VASP (PBEsol with hybrid band edges) gives phosphorus-doped ZnTe (10^18.9 cm⁻³) codoped with sulfur (10^19.5 cm⁻³) and grown at T = 1000 °C with anion share 0.3 a log₁₀(p/cm⁻³) of 18.89, a log10 of the number of compensating elementary charges per cm³ of 17.02, a log10 dopant solubility [cm^-3] of 19.32 and a chemical potential excess over saturation of -0.211 eV.